Calculated properties

cubic Cs2KMoBr6 (Fm-3m)
functional: MACE-MPA-0+D3(BJ) (machine-learned potential)
enthalpy of formation: -1.6 eV/atom

orthorhombic TaW3Se8 (Pmm2)
functional: MACE-MPA-0 (machine-learned potential)
remark: doubtful: it includes the strain energy of another functional's geometry
enthalpy of formation: -0.6 eV/atom

orthorhombic Pd6Ag5Bi (Cmmm)
functional: r2SCAN+rVV10
enthalpy of formation: -0.1 eV/atom

orthorhombic Ga4SnSb2Te (Fmm2)
functional: hybrid DFT (HSE06)
enthalpy of formation: -0.2 eV/atom

trigonal Ni2CuIn2 (P-3m1)
functional: N12
remark: doubtful: it includes the strain energy of another functional's geometry
enthalpy of formation: -0.1 eV/atom

orthorhombic GeSeTe (Pmm2)
functional: r2SCAN+D3(BJ)
enthalpy of formation: -0.1 eV/atom

tetragonal Rb2CuAuBr6 (I4/mmm)
functional: PET-OMat-S (machine-learned potential)
enthalpy of formation: -1.0 eV/atom

UPtIn (P-62m)
functional: hybrid DFT (HSE06)
remark: doubtful: it includes the strain energy of another functional's geometry
enthalpy of formation: -1.0 eV/atom

tetragonal TaMoWAl (I4/mmm)
functional: hybrid DFT (HSE06)
enthalpy of formation: 0.0 eV/atom

Sc2MnMoO6 (R3)
functional: DFT (PBEsol)
remark: doubtful
enthalpy of formation: -2.6 eV/atom

Sc2BiTe (R-3m)
functional: hybrid DFT (HSE06)
remark: doubtful: it includes the strain energy of another functional's geometry
enthalpy of formation: -1.1 eV/atom

monoclinic OsRuFe2P4 (Pm)
functional: MS-B86bl
enthalpy of formation: -0.4 eV/atom

triclinic Hf4NbMoC2N4 (P1)
functional: hybrid DFT (HSE06)
enthalpy of formation: -1.2 eV/atom

HfAuCuZn (F-43m)
functional: DFT (LDA)
remark: doubtful: it includes the strain energy of another functional's geometry
enthalpy of formation: -0.4 eV/atom

tetragonal BaY2Ag3 (P4/mmm)
functional: hybrid DFT (HSE06)
remark: doubtful: it includes the strain energy of another functional's geometry
enthalpy of formation: -0.3 eV/atom

cubic CoPt7 (Fm-3m)
functional: SCAN
remark: doubtful: it includes the strain energy of another functional's geometry
enthalpy of formation: -0.1 eV/atom

cubic TaIrNi4 (F-43m)
functional: DFT (r2SCAN)
enthalpy of formation: -0.3 eV/atom

triclinic AlGa3Se2S2Te2 (P1)
functional: DFT (r2SCAN)
enthalpy of formation: -0.7 eV/atom

orthorhombic BaCaHgBi2 (Cmc21)
functional: vdW-DF-cx
remark: doubtful: it includes the strain energy of another functional's geometry
enthalpy of formation: -0.8 eV/atom

tetragonal Cu4Ni (I4/m)
functional: DFT (r2SCAN)
enthalpy of formation: 0.0 eV/atom

monoclinic InGaTe3 (Cc)
functional: hybrid DFT (HSE06)
enthalpy of formation: -0.4 eV/atom

monoclinic Mo3WRh8 (Cm)
functional: WC
remark: doubtful: it includes the strain energy of another functional's geometry
enthalpy of formation: -0.3 eV/atom

TiGeO4 (P21/c)
functional: SevenNet-0 (machine-learned potential)
enthalpy of formation: -2.3 eV/atom

monoclinic Cd3Hg4STe6 (Cm)
functional: r2SCAN+SOC
remark: doubtful: it includes the strain energy of another functional's geometry
enthalpy of formation: -0.4 eV/atom

orthorhombic Ag2Te3 (Immm)
functional: hybrid DFT (HSE06)
remark: doubtful: it includes the strain energy of another functional's geometry
enthalpy of formation: 0.0 eV/atom

monoclinic Ru4Bi7Pb (Cm)
functional: PET-MAD-S 1.6 (machine-learned potential)
enthalpy of formation: 0.1 eV/atom

monoclinic Au2AlGaGe2Se8 (C2)
functional: PET-MAD-S 1.6 (machine-learned potential)
enthalpy of formation: -0.4 eV/atom

Be2ZnCd2SSe4 (Cm)
functional: hybrid DFT (HSE06)
enthalpy of formation: -0.8 eV/atom

Zr4CuGa (P4/mcc)
functional: hybrid DFT (HSE06)
remark: doubtful: it includes the strain energy of another functional's geometry
enthalpy of formation: -0.3 eV/atom

HfSn2S5Se (Cm)
functional: PET-MAD-S 1.6+D3(BJ) (machine-learned potential)
enthalpy of formation: -1.0 eV/atom

TiNbRu3Al (Amm2)
functional: DFT (r2SCAN)
enthalpy of formation: -0.7 eV/atom

tetragonal PdNi4Cu4 (I4/mmm)
functional: MACE-MPA-0 (machine-learned potential)
enthalpy of formation: 0.0 eV/atom